* Cs4PI (No. 166): PET-OMat-S (machine-learned potential) (remark: without LO-TO splitting) highest phonon wavenumber at q = 0 (without LO–TO splitting) 161 cm⁻¹
* BaLa2SnO6 (No. 146), same cell size and shape as SrLa2SnO6: DFT (PBEsol) (remark: without LO-TO splitting) highest phonon wavenumber at q = 0 (without LO–TO splitting) 599 cm⁻¹